DFT (PBEsol) gives PtPdSi$_4$ (P4/mmm) (under 15 GPa) (remark: without LO-TO splitting) a highest zone-center phonon of 472 cm⁻¹.
HSE06 hybrid DFT predicts that Ga$_2$AlP$_3$ (P3m1) (biaxially strained by +1% in the (0001) plane) has a calculated band gap of 2.23 eV.
HSEsol gives B33 NiTi (Cmcm) ((001) plane strained biaxially by -1.5%, remaining dimensions unchanged) a density of states within about 0.2 eV of the Fermi level of 0.235 states/eV per atom, a mean Fermi velocity of 4.164 10⁵ m/s, an energy relative to the unstrained cell of 7.190 meV/atom and a mean in-plane stress, positive in tension of -6.242 GPa.
r²SCAN+D3(BJ) gives Hf2PtSe6 (P-3m1) a density of 7.885 g/cm³, a mean distance to the nearest neighbour of 2.614 Å, a lattice constant a of 3.733 Å, a lattice constant c of 17.91 Å and a mean distance from the Se site to its 3 nearest neighbours of 2.614 Å.
SevenNet-0 (machine-learned potential) predicts that MgHfIr$_2$ (Fm$\bar{3}$m) has a formation energy of -0.80 eV per atom.
PBEsol+D4+SOC predicts that B$_4$PAsSb$_2$ (Pmm2) (remark: without LO-TO splitting) has a highest zone-center phonon of 706 cm⁻¹.
DFT-LDA gives TaRuCoCu (F$\bar{4}$3m) a volume of 12.8 Å³ per atom.
HISS+SOC predicts that NaCdIrH$_6$ (F$\bar{4}$3m) (under 5 GPa) has a volume of 8.6 Å³ per atom.
r2SCAN meta-GGA gives La$_2$Ge$_2$Se (R$\bar{3}$m) (under 8 GPa) a lowest optical phonon at the zone centre (negative if imaginary) of 108.8 cm⁻¹.
r²SCAN+SOC gives La2Sb (P4/nmm) a density of states within about 0.2 eV of the Fermi level of 1.011 states/eV per atom.
r2SCAN meta-GGA gives Ti$_3$NbN (Pm$\bar{3}$m) a lattice constant a of 4.167 Å, a density of 5.749 g/cm³, a mean distance to the nearest neighbour of 2.256 Å and a mean distance from N to its 6 nearest neighbours of 2.084 Å.
HSE06 hybrid DFT gives RaAg$_2$Cl$_6$ (Immm) (remark: doubtful: it relaxed to a cell whose proportions differ from the given one's by over 8%) a volume of 28.4 Å³ per atom.